With DFT (LDA), we obtain for the (10-10) surface of MoIr3 (P63/mmc) (14.2 Å film) an electronic DOS in a window of about ±0.2 eV centered on the Fermi energy of 0.783 states/eV per atom.
With DFT-PBEsol, we obtain for IrPtZnZr (I-4m2) an electronic DOS in a window of about ±0.2 eV centered on the Fermi energy of 0.315 states/eV per atom and a mean magnitude of the group velocity on the Fermi surface of 7.284 10⁵ m/s.
With DFT-HSE06, we obtain for Ga5Mg (C2/m) an electronic DOS in a window of about ±0.2 eV centered on the Fermi energy of 0.306 states/eV per atom.
With DFT-HSE06, we obtain for the (110) surface of Ru4CoAl5 (P4/mmm) (8.3 Å film) an electronic DOS in a window of about ±0.2 eV centered on the Fermi energy of 0.538 states/eV per atom.
Calculations on Al2Sc3Zn (P4/mmm) with r2SCAN+rVV10 yield an electronic DOS in a window of about ±0.2 eV centered on the Fermi energy of 0.466 states/eV per atom.
With HISS, we obtain for the (110) facet of CrRu2Zn (P4/mmm) (4.1 Å film) an electronic DOS in a window of about ±0.2 eV centered on the Fermi energy of 0.304 states/eV per atom.
Calculations on the (110) facet of CuMg2Sc2 (I4/mmm) (4.6 Å film) with DFT-HSE06 yield an electronic DOS in a window of about ±0.2 eV centered on the Fermi energy of 0.624 states/eV per atom.
With DFT (LDA), we obtain for CoFe4Si (P4/mmm) an electronic DOS in a window of about ±0.2 eV centered on the Fermi energy of 0.749 states/eV per atom, a spin polarization near E_F of -51.56 % and a highest spin moment of any atom of 2.805 Bohr magnetons.
Calculations on the (11-20) facet of AgBaSi (P63/mmc) (10.9 Å film) with DFT-HSE06 yield an electronic DOS in a window of about ±0.2 eV centered on the Fermi energy of 0.676 states/eV per atom.
Calculations on the (10-10) facet of GdPdSb (P63mc) (11.8 Å film) with DFT-PBEsol yield an electronic DOS in a window of about ±0.2 eV centered on the Fermi energy of 0.253 states/eV per atom, a spin polarization near E_F of 38.05 % and a highest spin moment of any atom of 6.974 Bohr magnetons.
Calculations on the (110) facet of FeNZr3 (Cmcm) (6.2 Å film) with r2SCAN+rVV10 yield an electronic DOS in a window of about ±0.2 eV centered on the Fermi energy of 0.820 states/eV per atom.
With DFT-PBEsol, we obtain for the (100) surface of Au6Ag2Zn3 (C2/m) (9.2 Å film) (remark: doubtful) an electronic DOS in a window of about ±0.2 eV centered on the Fermi energy of 0.348 states/eV per atom.
Calculations on Mo3Nb5 (P4/mmm) with DFT-HSE06 yield an electronic DOS in a window of about ±0.2 eV centered on the Fermi energy of 0.711 states/eV per atom.
Calculations on the (100) facet of Br5ClCs2Ir (I4mm) (7.4 Å film) with BEEF-vdW yield an electronic DOS in a window of about ±0.2 eV centered on the Fermi energy of 0.848 states/eV per atom, a spin polarization near E_F of -88.30 % and a highest spin moment of any atom of 0.588 Bohr magnetons.
With DFT-HSE06, we obtain for Ti6ZnAs2 (P-62m) an electronic DOS in a window of about ±0.2 eV centered on the Fermi energy of 0.543 states/eV per atom.
Calculations on the (110) facet of Ba2Ir3O8 (C2/m) (16.7 Å film) with DFT-PBEsol yield an electronic DOS in a window of about ±0.2 eV centered on the Fermi energy of 0.538 states/eV per atom.
Calculations on the (100) facet of Fe10Si (C2/m) (14.9 Å film) with DFT-PBEsol yield an electronic DOS in a window of about ±0.2 eV centered on the Fermi energy of 0.956 states/eV per atom, a spin polarization near E_F of 2.17 % and a highest spin moment of any atom of 2.855 Bohr magnetons.
With DFT-HSE06, we obtain for the (100) surface of Pd7GaAs2 (I4/mmm) (7.9 Å film) an electronic DOS in a window of about ±0.2 eV centered on the Fermi energy of 0.270 states/eV per atom.
Calculations on the (11-20) facet of AgCu2 (P3112) (8.4 Å film) with DFT-HSE06 yield an electronic DOS in a window of about ±0.2 eV centered on the Fermi energy of 0.207 states/eV per atom.
Calculations on Ru5Pt4 (I4/mmm) with DFT (LDA) yield an electronic DOS in a window of about ±0.2 eV centered on the Fermi energy of 0.909 states/eV per atom.
Calculations on the (11-20) facet of Co3IrNi (R3m) (6.4 Å film) with BEEF-vdW yield an electronic DOS in a window of about ±0.2 eV centered on the Fermi energy of 1.277 states/eV per atom, a spin polarization near E_F of -40.43 % and a highest spin moment of any atom of 1.871 Bohr magnetons.
Calculations on Al3Fe2Ir (P4/mmm) with DFT-PBEsol yield an electronic DOS in a window of about ±0.2 eV centered on the Fermi energy of 0.682 states/eV per atom, a spin polarization near E_F of -63.76 % and a highest spin moment of any atom of 0.641 Bohr magnetons.
With r2SCAN+SOC, we obtain for the (100) facet of Mo3NbW (I4mm) (6.3 Å film) an electronic DOS in a window of about ±0.2 eV centered on the Fermi energy of 0.950 states/eV per atom.
Calculations on the (001) facet of C2Ti2V (C2/m) (11.0 Å film) with DFT-PBEsol yield an electronic DOS in a window of about ±0.2 eV centered on the Fermi energy of 0.742 states/eV per atom.